* Co2NiAl [P4/mmm, No. 123]: PBEsol (remark: doubtful: the cell and its end members may not have kept one structure) energy of mixing from Ni3Al and Co3Al in the Pm-3m structure 5.330 meV/atom